Relaxed structures from a DFT study of S on P's site at the Ga core of the Lomer edge dislocation in GaP (F-43m)

They can include metastable forms and reference structures, such as a clean host or a free molecule. Learned potentials proposed many of the starting structures, and made any amorphous part.

The defect in the dipole's cell (Ga280P279S, charge -1), relaxed in r2SCAN:
560
Lattice="19.1433 -19.3605 -1.9294 19.1434 19.3605 1.9258 0 0 15.4207" pbc="T T T"
Ga 19.156 -17.298 -0.002
P 21.176 -15.918 -0.002
P 17.371 -15.846 -0.001
Ga 19.665 -11.764 -0.001
Ga 23.495 -11.811 -0.002
Ga 15.909 -11.673 -0.002
Ga 12.143 -11.515 -0.001
P 25.491 -10.47 -0.003
P 21.602 -10.385 -0.002
P 10.205 -10.257 -0.001
P 14.075 -10.264 -0.001
P 17.822 -10.336 -0.002
Ga 8.3 -6.406 0
Ga 12.12 -6.423 -0.001
Ga 15.884 -6.322 -0.001
Ga 19.621 -6.235 -0.002
Ga 23.476 -6.211 -0.002
Ga 27.396 -6.146 -0.002
Ga 31.311 -6.146 -0.003
P 10.219 -5.151 0
P 6.461 -5.02 0
P 13.963 -5.036 -0.001
P 17.678 -4.86 -0.001
P 21.488 -4.833 -0.002
P 25.375 -4.778 -0.001
P 33.331 -4.774 -0.004
P 29.354 -4.696 -0.003
Ga 8.982 -1.17 -0.001
Ga 11.412 -1.188 0
Ga 15.384 -0.997 -0.001
Ga 5.303 -0.793 0
Ga 1.453 -0.711 0
Ga 18.992 -0.727 -0.002
Ga 22.859 -0.671 -0.001
Ga 35.85 -0.665 -0.004
Ga 26.776 -0.588 -0.003
Ga 31.917 -0.585 -0.002
P 18.776 -18.644 1.925
Ga 21.392 -14.553 1.926
Ga 17.593 -14.495 1.926
P 23.403 -13.206 1.926
P 19.55 -13.125 1.926
P 15.834 -12.993 1.926
Ga 10.206 -8.968 1.927
Ga 14.069 -8.974 1.927
Ga 17.832 -9 1.927
Ga 21.615 -8.999 1.927
Ga 25.492 -9.038 1.925
P 8.277 -7.698 1.926
P 12.142 -7.707 1.928
P 15.95 -7.63 1.928
P 19.701 -7.597 1.929
P 23.544 -7.616 1.926
P 27.415 -7.584 1.925
Ga 10.228 -3.86 1.918
Ga 6.578 -3.71 1.924
Ga 13.838 -3.739 1.926
Ga 17.524 -3.526 1.94
Ga 21.32 -3.458 1.927
Ga 25.254 -3.374 1.927
Ga 33.454 -3.369 1.924
Ga 29.351 -3.253 1.927
P 8.46 -2.421 1.923
P 11.995 -2.397 1.927
P 4.915 -2.129 1.928
P 19.307 -2.069 1.93
P 23.167 -2.035 1.928
P 35.542 -2.032 1.924
P 27.17 -1.927 1.925
P 31.533 -1.927 1.925
Ga 7.827 1.827 1.933
Ga 3.872 2.014 1.929
Ga 16.518 2.019 1.943
Ga 20.393 2.065 1.929
Ga 24.149 2.129 1.925
Ga 34.538 2.126 1.925
Ga 27.692 2.558 1.926
Ga 30.996 2.558 1.923
P 10.187 3 1.927
P 5.979 3.334 1.929
P 14.405 3.329 1.915
P 18.365 3.441 1.925
P 22.174 3.522 1.926
P 25.751 3.769 1.926
P 32.938 3.767 1.924
P 29.344 4.109 1.925
Ga 8.27 7.414 1.929
Ga 12.143 7.422 1.93
Ga 16.061 7.556 1.928
Ga 19.888 7.605 1.925
Ga 23.646 7.695 1.926
Ga 27.409 7.848 1.925
P 10.206 8.875 1.927
P 14.066 8.895 1.928
P 17.953 8.983 1.926
P 21.733 9.031 1.925
P 25.481 9.104 1.925
Ga 19.954 13.144 1.926
Ga 23.683 13.055 1.925
Ga 16.091 13.158 1.927
P 18.079 14.536 1.926
P 21.895 14.522 1.926
P 15.534 -2.187 1.984
Ga 12.485 1.908 1.973
Ga 8.301 -6.403 3.85
P 10.218 -5.144 3.846
P 12.978 0.521 3.84
Ga 19.158 -17.298 3.853
P 21.178 -15.919 3.853
P 17.372 -15.846 3.854
Ga 19.665 -11.764 3.855
Ga 23.495 -11.811 3.854
Ga 15.908 -11.673 3.854
Ga 12.142 -11.514 3.854
P 25.492 -10.47 3.853
P 21.602 -10.385 3.855
P 10.205 -10.256 3.855
P 14.075 -10.263 3.855
P 17.821 -10.336 3.855
Ga 12.118 -6.418 3.856
Ga 15.878 -6.316 3.855
Ga 19.619 -6.233 3.86
Ga 23.474 -6.21 3.854
Ga 27.395 -6.148 3.854
Ga 31.312 -6.148 3.853
P 6.461 -5.017 3.852
P 13.957 -5.029 3.859
P 17.676 -4.86 3.87
P 21.486 -4.832 3.855
P 25.374 -4.778 3.855
P 33.331 -4.775 3.851
P 29.354 -4.7 3.854
Ga 8.989 -1.187 3.856
Ga 11.409 -1.183 3.865
Ga 5.309 -0.791 3.857
Ga 15.098 -0.772 3.866
Ga 1.453 -0.711 3.856
Ga 18.966 -0.713 3.856
Ga 22.853 -0.667 3.854
Ga 35.85 -0.665 3.851
Ga 26.777 -0.586 3.852
Ga 31.917 -0.584 3.852
P 7.418 0.513 3.859
P 3.511 0.668 3.856
P 16.902 0.672 3.857
P 20.78 0.718 3.854
P 24.65 0.81 3.853
P 34.045 0.805 3.852
P 28.228 1.286 3.854
P 30.463 1.285 3.851
Ga 10.203 4.465 3.868
Ga 6.147 4.715 3.858
Ga 14.252 4.718 3.856
Ga 18.159 4.811 3.854
Ga 21.955 4.873 3.853
Ga 25.653 5.088 3.853
Ga 33.039 5.085 3.852
Ga 29.346 5.352 3.853
P 8.244 5.966 3.856
P 12.162 5.971 3.855
P 16.146 6.152 3.851
P 19.998 6.241 3.852
P 23.717 6.372 3.853
P 27.415 6.568 3.853
P 31.278 6.566 3.853
Ga 10.209 10.322 3.856
Ga 14.071 10.328 3.856
Ga 17.947 10.372 3.854
Ga 21.729 10.37 3.853
Ga 25.491 10.397 3.853
P 23.61 11.74 3.853
P 12.145 11.777 3.855
P 16.017 11.752 3.854
P 19.861 11.774 3.853
Ga 18.256 15.913 3.854
Ga 22.082 15.879 3.854
P 20.265 17.299 3.854
P 18.777 -18.644 5.78
Ga 21.392 -14.553 5.78
Ga 17.592 -14.496 5.782
P 23.404 -13.207 5.78
P 19.55 -13.127 5.781
P 15.834 -12.994 5.781
Ga 10.204 -8.966 5.782
Ga 14.067 -8.971 5.782
Ga 17.828 -8.998 5.782
Ga 21.614 -8.998 5.784
Ga 25.491 -9.038 5.781
P 8.276 -7.694 5.778
P 12.14 -7.705 5.783
P 15.947 -7.627 5.784
P 19.699 -7.597 5.786
P 23.543 -7.616 5.782
P 27.415 -7.584 5.781
Ga 10.209 -3.877 5.782
Ga 6.572 -3.713 5.783
Ga 13.84 -3.713 5.783
Ga 17.479 -3.479 5.783
Ga 21.308 -3.451 5.781
Ga 25.25 -3.372 5.781
Ga 33.453 -3.37 5.779
Ga 29.35 -3.252 5.779
P 8.45 -2.427 5.782
P 11.966 -2.423 5.785
P 4.911 -2.129 5.784
P 15.498 -2.126 5.782
P 19.297 -2.063 5.783
P 23.162 -2.034 5.782
P 35.541 -2.032 5.779
P 27.168 -1.927 5.78
P 31.532 -1.927 5.78
Ga 7.85 1.834 5.784
Ga 12.548 1.846 5.782
Ga 3.877 2.015 5.784
Ga 16.531 2.023 5.786
Ga 20.396 2.066 5.783
Ga 24.15 2.129 5.781
Ga 34.539 2.126 5.78
Ga 27.693 2.558 5.782
Ga 30.996 2.558 5.779
P 10.205 2.984 5.783
P 5.985 3.329 5.783
P 14.421 3.332 5.781
P 18.375 3.445 5.782
P 22.177 3.523 5.78
P 25.752 3.769 5.781
P 32.939 3.767 5.78
P 29.345 4.109 5.78
Ga 8.27 7.413 5.784
Ga 12.145 7.418 5.785
Ga 16.06 7.551 5.781
Ga 19.888 7.604 5.78
Ga 23.646 7.695 5.781
Ga 27.409 7.848 5.78
P 10.207 8.873 5.783
P 14.067 8.894 5.782
P 17.952 8.98 5.78
P 21.733 9.031 5.78
P 25.481 9.104 5.78
Ga 19.953 13.143 5.782
Ga 23.684 13.056 5.779
Ga 16.091 13.158 5.782
P 18.078 14.536 5.782
P 21.895 14.522 5.781
Ga 19.158 -17.298 7.708
P 21.178 -15.919 7.708
P 17.372 -15.847 7.709
Ga 19.664 -11.764 7.709
Ga 23.495 -11.812 7.707
Ga 15.907 -11.672 7.709
Ga 12.141 -11.514 7.71
P 25.492 -10.471 7.707
P 21.603 -10.387 7.709
P 10.204 -10.255 7.71
P 14.073 -10.263 7.709
P 17.82 -10.336 7.709
Ga 8.295 -6.411 7.71
Ga 12.12 -6.414 7.709
Ga 15.876 -6.309 7.709
Ga 19.607 -6.219 7.709
Ga 23.471 -6.208 7.708
Ga 27.393 -6.146 7.707
Ga 31.311 -6.146 7.707
P 10.209 -5.156 7.71
P 6.458 -5.021 7.71
P 13.957 -5.023 7.709
P 17.663 -4.84 7.709
P 21.482 -4.829 7.708
P 25.371 -4.777 7.709
P 33.331 -4.774 7.706
P 29.352 -4.696 7.707
Ga 8.992 -1.185 7.709
Ga 11.414 -1.181 7.71
Ga 5.313 -0.789 7.71
Ga 15.094 -0.783 7.709
Ga 1.454 -0.71 7.71
Ga 18.96 -0.707 7.708
Ga 22.851 -0.667 7.709
Ga 35.85 -0.665 7.706
Ga 26.774 -0.587 7.708
Ga 31.917 -0.584 7.708
P 7.42 0.515 7.71
P 12.987 0.519 7.71
P 3.512 0.668 7.711
P 16.898 0.671 7.708
P 20.78 0.718 7.709
P 24.649 0.81 7.707
P 34.046 0.805 7.707
P 28.228 1.284 7.71
P 30.463 1.284 7.706
Ga 10.207 4.455 7.71
Ga 6.15 4.714 7.71
Ga 14.26 4.72 7.709
Ga 18.162 4.813 7.71
Ga 21.958 4.873 7.708
Ga 25.654 5.088 7.708
Ga 33.039 5.086 7.707
Ga 29.346 5.353 7.708
P 8.247 5.963 7.71
P 12.165 5.967 7.709
P 16.15 6.156 7.71
P 20.002 6.242 7.708
P 23.719 6.374 7.709
P 27.415 6.569 7.708
P 31.278 6.567 7.708
Ga 10.208 10.321 7.71
Ga 14.071 10.327 7.71
Ga 17.945 10.37 7.708
Ga 21.729 10.37 7.708
Ga 25.491 10.398 7.706
P 23.61 11.74 7.707
P 12.145 11.776 7.71
P 16.016 11.751 7.709
P 19.86 11.773 7.709
Ga 18.254 15.913 7.709
Ga 22.08 15.88 7.709
P 20.263 17.299 7.709
P 18.776 -18.644 9.635
Ga 21.392 -14.553 9.635
Ga 17.592 -14.495 9.636
P 23.403 -13.206 9.635
P 19.55 -13.126 9.636
P 15.833 -12.994 9.636
Ga 10.204 -8.966 9.637
Ga 14.067 -8.971 9.636
Ga 17.829 -8.998 9.635
Ga 21.614 -8.998 9.634
Ga 25.491 -9.037 9.634
P 8.277 -7.694 9.642
P 12.14 -7.705 9.636
P 15.948 -7.627 9.635
P 19.699 -7.597 9.631
P 23.543 -7.616 9.635
P 27.415 -7.584 9.634
Ga 10.209 -3.877 9.637
Ga 6.572 -3.713 9.637
Ga 13.84 -3.713 9.636
Ga 17.479 -3.479 9.635
Ga 21.308 -3.452 9.635
Ga 25.25 -3.372 9.637
Ga 33.453 -3.369 9.634
Ga 29.349 -3.252 9.637
P 8.45 -2.427 9.636
P 11.966 -2.423 9.635
P 4.911 -2.129 9.636
P 15.498 -2.127 9.636
P 19.296 -2.063 9.634
P 23.161 -2.034 9.637
P 35.541 -2.032 9.634
P 27.167 -1.927 9.635
P 31.532 -1.927 9.635
Ga 7.85 1.834 9.635
Ga 12.549 1.846 9.637
Ga 3.877 2.014 9.637
Ga 16.531 2.023 9.631
Ga 20.397 2.066 9.636
Ga 24.152 2.129 9.635
Ga 34.539 2.126 9.635
Ga 27.694 2.558 9.637
Ga 30.996 2.558 9.633
P 10.205 2.984 9.637
P 5.985 3.33 9.637
P 14.421 3.332 9.637
P 18.375 3.445 9.637
P 22.178 3.522 9.636
P 25.752 3.77 9.636
P 32.939 3.767 9.635
P 29.345 4.109 9.635
Ga 8.27 7.412 9.635
Ga 12.145 7.418 9.634
Ga 16.06 7.551 9.638
Ga 19.889 7.605 9.636
Ga 23.648 7.697 9.636
Ga 27.409 7.849 9.636
P 10.207 8.873 9.637
P 14.067 8.893 9.638
P 17.952 8.98 9.637
P 21.734 9.032 9.637
P 25.483 9.108 9.636
Ga 19.952 13.143 9.636
Ga 23.681 13.054 9.636
Ga 16.09 13.158 9.636
P 18.078 14.536 9.636
P 21.893 14.521 9.636
P 17.676 -4.86 11.547
Ga 19.156 -17.298 11.563
P 21.176 -15.918 11.563
P 17.371 -15.846 11.564
Ga 19.665 -11.764 11.563
Ga 23.494 -11.811 11.562
Ga 15.908 -11.673 11.563
Ga 12.142 -11.514 11.564
P 25.491 -10.47 11.562
P 21.602 -10.385 11.563
P 10.205 -10.256 11.564
P 14.074 -10.263 11.563
P 17.821 -10.336 11.563
Ga 8.301 -6.403 11.57
Ga 12.118 -6.418 11.563
Ga 15.878 -6.316 11.563
Ga 19.619 -6.233 11.558
Ga 23.475 -6.21 11.562
Ga 27.395 -6.148 11.563
Ga 31.311 -6.148 11.563
P 10.218 -5.144 11.574
P 6.461 -5.017 11.568
P 13.957 -5.029 11.559
P 21.487 -4.832 11.561
P 25.374 -4.778 11.563
P 33.331 -4.774 11.562
P 29.354 -4.7 11.563
Ga 8.989 -1.187 11.563
Ga 11.409 -1.183 11.555
Ga 5.31 -0.791 11.563
Ga 15.098 -0.772 11.552
Ga 1.454 -0.711 11.565
Ga 18.966 -0.713 11.561
Ga 22.853 -0.667 11.564
Ga 35.85 -0.666 11.562
Ga 26.777 -0.586 11.563
Ga 31.917 -0.584 11.563
P 7.418 0.513 11.56
P 12.978 0.521 11.58
P 3.511 0.668 11.565
P 16.902 0.672 11.559
P 20.78 0.718 11.564
P 24.65 0.81 11.563
P 34.045 0.805 11.563
P 28.228 1.286 11.564
P 30.463 1.285 11.561
Ga 10.204 4.465 11.551
Ga 6.147 4.715 11.562
Ga 14.253 4.718 11.562
Ga 18.159 4.811 11.565
Ga 21.955 4.874 11.562
Ga 25.653 5.088 11.564
Ga 33.039 5.085 11.562
Ga 29.345 5.352 11.563
P 8.244 5.966 11.564
P 12.162 5.971 11.563
P 16.146 6.152 11.569
P 19.998 6.241 11.564
P 23.717 6.374 11.564
P 27.415 6.568 11.563
P 31.278 6.567 11.563
Ga 10.208 10.322 11.563
Ga 14.07 10.328 11.564
Ga 17.947 10.372 11.563
Ga 21.729 10.371 11.564
Ga 25.491 10.399 11.566
P 23.611 11.741 11.565
P 12.145 11.777 11.564
P 16.017 11.752 11.564
P 19.861 11.774 11.564
Ga 18.255 15.913 11.564
Ga 22.08 15.88 11.563
P 20.263 17.299 11.564
P 15.534 -2.187 13.435
Ga 12.485 1.908 13.446
P 18.776 -18.644 13.491
Ga 21.391 -14.553 13.49
Ga 17.592 -14.496 13.492
P 23.403 -13.206 13.49
P 19.55 -13.126 13.491
P 15.834 -12.993 13.491
Ga 10.205 -8.968 13.492
Ga 14.069 -8.974 13.491
Ga 17.831 -9 13.49
Ga 21.615 -8.999 13.491
Ga 25.491 -9.038 13.49
P 8.277 -7.697 13.494
P 12.142 -7.707 13.491
P 15.95 -7.63 13.49
P 19.701 -7.597 13.489
P 23.544 -7.616 13.49
P 27.415 -7.584 13.491
Ga 10.228 -3.86 13.502
Ga 6.578 -3.71 13.496
Ga 13.838 -3.739 13.493
Ga 17.524 -3.526 13.477
Ga 21.32 -3.458 13.489
Ga 25.255 -3.374 13.491
Ga 33.454 -3.37 13.489
Ga 29.351 -3.253 13.489
P 8.46 -2.421 13.496
P 11.995 -2.398 13.493
P 4.915 -2.129 13.492
P 19.307 -2.07 13.486
P 23.167 -2.035 13.491
P 35.542 -2.032 13.489
P 27.171 -1.928 13.49
P 31.533 -1.927 13.49
Ga 7.827 1.827 13.487
Ga 3.872 2.014 13.492
Ga 16.517 2.019 13.474
Ga 20.392 2.065 13.49
Ga 24.148 2.129 13.49
Ga 34.538 2.126 13.49
Ga 27.692 2.557 13.493
Ga 30.995 2.558 13.489
P 10.187 3 13.492
P 5.979 3.334 13.492
P 14.405 3.329 13.503
P 18.364 3.442 13.495
P 22.173 3.523 13.49
P 25.75 3.769 13.491
P 32.938 3.767 13.49
P 29.344 4.109 13.491
Ga 8.269 7.415 13.491
Ga 12.143 7.422 13.489
Ga 16.061 7.556 13.491
Ga 19.888 7.605 13.491
Ga 23.646 7.695 13.491
Ga 27.409 7.848 13.491
P 10.206 8.875 13.492
P 14.066 8.896 13.492
P 17.953 8.983 13.491
P 21.733 9.031 13.492
P 25.481 9.104 13.492
Ga 19.954 13.144 13.491
Ga 23.684 13.056 13.492
Ga 16.091 13.158 13.492
P 18.078 14.536 13.492
P 21.895 14.522 13.491
P 7.409 0.521 15.42
S 12.952 0.602 15.42
P 3.509 0.67 15.421
P 16.912 0.692 15.418
P 20.787 0.721 15.42
P 24.651 0.812 15.418
P 34.045 0.806 15.418
P 28.228 1.284 15.42
P 30.462 1.284 15.416
Ga 10.205 4.474 15.42
Ga 6.146 4.715 15.42
Ga 14.254 4.733 15.419
Ga 18.158 4.813 15.42
Ga 21.955 4.873 15.419
Ga 25.653 5.088 15.419
Ga 33.039 5.085 15.417
Ga 29.346 5.352 15.418
P 8.243 5.968 15.42
P 12.162 5.977 15.42
P 16.148 6.159 15.42
P 19.998 6.241 15.419
P 23.717 6.372 15.419
P 27.415 6.568 15.418
P 31.278 6.566 15.418
Ga 10.208 10.322 15.42
Ga 14.07 10.328 15.421
Ga 17.946 10.373 15.419
Ga 21.729 10.37 15.419
Ga 25.491 10.397 15.419
P 23.61 11.74 15.419
P 12.145 11.777 15.42
P 16.016 11.752 15.419
P 19.861 11.774 15.419
Ga 18.256 15.913 15.419
Ga 22.082 15.879 15.419
P 20.265 17.299 15.419
